Simulation summary

Q: What does DFT-HSE06 give for a tin vacancy paired with an oxygen vacancy in rutile SnO$_{2}$ (P4$_{2}$/mnm, tetragonal) (remark: the host may rearrange around v_O–v_Sn(+1); v_O–v_Sn can rearrange into a lower defect; the host may rearrange around v_Sn(-1); v_Sn can rearrange into a lower defect)?
A: The binding energy (positive if they attract) (v_O(+2) + v_Sn(-1) → v_O–v_Sn(+1)) is 3.04 eV.